Simulation summary

[PBE] In3ScO6 in R3: bulk modulus = 152 GPa
[SevenNet-0 (machine-learned potential)] Zr2HfSiO8 in C222: bulk modulus = 185 GPa
[MACE-MPA-0 (machine-learned potential)] Fe2CoPt in Pmm2 (remark: doubtful: it relaxed to a cell whose proportions differ from the given one's by over 8%): bulk modulus = 191 GPa
[SevenNet-l3i5 (machine-learned potential)] MnSnO3 in R3c: bulk modulus = 152 GPa [experiment: MnSnO3 (perovskite structure, Pnma): bulk modulus 196 GPa (powder, isothermal, zero-pressure value from 7-20 GPa data, derivative assumed 4, static compression)]
[PBE] ordered Ta0.5Nb0.5Bi in Imm2: bulk modulus = 112 GPa
[MACE-MPA-0 (machine-learned potential)] FeRe2CSn in P4/mmm (remark: not the ground state): bulk modulus = 318 GPa
[PET-OMat-S (machine-learned potential)] Fe4CuCaO8 in R3m: bulk modulus = 134 GPa
[MACE-MPA-0 (machine-learned potential)] NaCl-type indium arsenide: bulk modulus = 63 GPa [experiment: bulk modulus 40.6 GPa (6-coordinate, high-pressure phase)]
[PET-MAD-S 1.6 (machine-learned potential)] ordered In0.5Al0.5P in P3m1: bulk modulus = 72 GPa
[PBEsol] niobium diarsenide in C2/m, initial space group C2/m: bulk modulus = 140 GPa
[SevenNet-l3i5+D3(BJ) (machine-learned potential)] As3Ga2AlN6 in Cm: bulk modulus = 94 GPa
[Tersoff (force field)] wurtzite gallium arsenide in P6_3mc: bulk modulus = 74 GPa [experiment: GaAs (zincblende, F-43m): bulk modulus 77 GPa]
[PBEsol] AlGaO3 in R3c: bulk modulus = 229 GPa
[MACE-MPA-0 (machine-learned potential)] MoZrTi2Si4 in Pm: bulk modulus = 156 GPa
[PET-OMAD-S (machine-learned potential)] ordered InP0.5As0.5 in F-43m: bulk modulus = 59 GPa
[PET-OMat-S (machine-learned potential)] ZrTi2CrN4 in P2/m: bulk modulus = 250 GPa
[PBEsol] fcc platinum: bulk modulus = 285 GPa [experiment: bulk modulus 278 GPa (compressibility)]
[SevenNet-l3i5 (machine-learned potential)] Mg3SSe2 in Imm2: bulk modulus = 47 GPa
[PET-OMat-S (machine-learned potential)] NdLaH6 in R-3m: bulk modulus = 79 GPa
[PBE] 2H-Si0.5Ge0.5: bulk modulus = 75 GPa
[PBE+D4] wurtzite indium antimonide in P6_3mc, wurtzite input cell: bulk modulus = 42 GPa [experiment: InSb (zincblende, F-43m): bulk modulus 47 GPa]
[PET-OMAD-S (machine-learned potential)] GaLa6Mg in P4/mmm: bulk modulus = 35 GPa
[MACE-MPA-0 (machine-learned potential)] Sn2Cu2Ni3Co in Pm: bulk modulus = 146 GPa
[MACE-MPA-0 (machine-learned potential)] ScLa3N in Pm-3m: bulk modulus = 49 GPa
[r2SCAN] chromium in Im-3m: bulk modulus = 285 GPa [experiment: bulk modulus 160.2 GPa]
[EAM (force field)] fcc tungsten (remark: doubtful: the cell is unstable against strain in DFT): bulk modulus = 594 GPa [experiment: W (bcc, Im-3m): bulk modulus 308 GPa]
[PET-OMat-S (machine-learned potential)] Ga2Al3N2As3 in Cm: bulk modulus = 86 GPa
[SevenNet-0 (machine-learned potential)] Al9ZnMnW in P-6m2: bulk modulus = 94 GPa
[PBEsol] ordered Sn0.25Si0.75C in P-43m: bulk modulus = 188 GPa
[EAM (force field)] FePt3 in Pm-3m, lattice fixed to that of Ni3Fe: bulk modulus = 648 GPa
[PET-OMAD-S (machine-learned potential)] AlWZr2N4 in Cm: bulk modulus = 242 GPa
[PBEsol] NiPdSi2 in Pmn2_1: bulk modulus = 171 GPa